cubic spinel cadmium indate, neutral missing Cd atom (V_Cd), periodic cell with 28 atoms by GGA-PBEsol => mean outward shift of the defect site's first shell of neighbours 0.109 Å, largest shift of a host atom 0.116 Å
Ge2STe (Cm), neutral Te-on-S antisite, 36-atom cell by GGA-PBE => mean outward shift of the defect site's first shell of neighbours 0.192 Å, largest shift of a host atom 0.217 Å
Pt₄S₃Se₃Te₂ (Pm, #6), neutral missing Se atom (V_Se) (site 2 of 3), periodic cell with 24 atoms by PBE+D3(BJ) => mean outward shift of the defect site's first shell of neighbours -0.016 Å, largest shift of a host atom 0.089 Å
L12 Mg₃In, neutral missing In atom (V_In), periodic cell with 32 atoms by GGA-PBEsol => mean outward shift of the defect site's first shell of neighbours -0.009 Å, largest shift of a host atom 0.015 Å
B20 ruthenium monosilicide, neutral missing Si atom (V_Si), periodic cell with 32 atoms by LDA => mean outward shift of the defect site's first shell of neighbours -0.043 Å, largest shift of a host atom 0.105 Å
Ru₂CoNiAl₄ (R3̄m, #166), neutral antisite Al on the Co sublattice (Al_Co), periodic cell with 32 atoms by GGA-PBE => mean outward shift of the defect site's first shell of neighbours 0.109 Å, largest shift of a host atom 0.115 Å
SrCu₂Ge₂ (I4/mmm, #139), neutral missing Ge atom (V_Ge), periodic cell with 25 atoms by GGA-PBEsol => mean outward shift of the defect site's first shell of neighbours 0.314 Å, largest shift of a host atom 0.397 Å
CuFeMn₂O₆ (R3, #146), neutral missing O atom (V_O) (3-fold site), periodic cell with 40 atoms by GGA-PBEsol => mean outward shift of the defect site's first shell of neighbours 0.107 Å, largest shift of a host atom 0.188 Å
In₂SeS (P3̄m1, #164), neutral antisite S on the In sublattice (S_In) (next to 1 In and 3 S), periodic cell with 32 atoms by PBE+D3(BJ) => mean outward shift of the defect site's first shell of neighbours 0.029 Å, largest shift of a host atom 0.680 Å
W₄Se₅Te₃ (Pm, #6), neutral antisite W on the Se sublattice (W_Se) (site 2 of 5), periodic cell with 24 atoms by rVV10 => mean outward shift of the defect site's first shell of neighbours -0.183 Å, largest shift of a host atom 0.235 Å
IrRhAl₂ (P4/mmm, #123), neutral missing Al atom (V_Al), periodic cell with 32 atoms by r²SCAN => mean outward shift of the defect site's first shell of neighbours 0.013 Å, largest shift of a host atom 0.068 Å
CaCN₂ (calcium cyanamide) (R3̄m, #166), neutral antisite N on the C sublattice (N_C), periodic cell with 32 atoms by GGA-PBE => mean outward shift of the defect site's first shell of neighbours -0.003 Å, largest shift of a host atom 0.017 Å
Ir₄In₅Ga₃ (P4̄3m, #215), neutral antisite Ga on the In sublattice (Ga_In) (site 3 of 3), periodic cell with 48 atoms by r²SCAN => mean outward shift of the defect site's first shell of neighbours -0.143 Å, largest shift of a host atom 0.143 Å
Ta₃NbC₄ (I4/mmm, #139), neutral missing Nb atom (V_Nb), periodic cell with 32 atoms by r²SCAN => mean outward shift of the defect site's first shell of neighbours 0.026 Å, largest shift of a host atom 0.091 Å
Ba₂ZrSnO₆ (Fm3̄m, #225), neutral missing O atom (V_O), periodic cell with 40 atoms by GGA-PBEsol => mean outward shift of the defect site's first shell of neighbours -0.127 Å, largest shift of a host atom 0.387 Å
MgScAlO4 (R3m), neutral Al-on-Sc antisite, 28-atom cell by GGA-PBEsol => mean outward shift of the defect site's first shell of neighbours -0.129 Å, largest shift of a host atom 0.152 Å